N-for-O substitution near the interface of a-SiO2 capping a-InGaZnO4 (model 2), 1.5 Å into the amorphous InGaZnO4 from interface 1 | r²SCAN (remark: one site in one model; the glass itself may hold the carrier; an unsure charge correction; the same calculation in HSE06 missed its lab check) | +3/+1 trap level above the valence band edge of amorphous InGaZnO4: 0.18 eV
near-interface oxygen vacancy in a-Al2O3/a-InGaZnO4, 0.7 Å into the amorphous InGaZnO4 from interface 2, at a site bonded to 1 Al + 1 Ga + 1 In | TASK (remark: one site in one model; one charge is only metastable; the glass itself may hold the carrier; not converged with the cell's size; a lower structure may be missing; the same calculation in HSE06 missed its lab check) | +2/+1 trap level above the valence band edge of amorphous InGaZnO4: 3.36 eV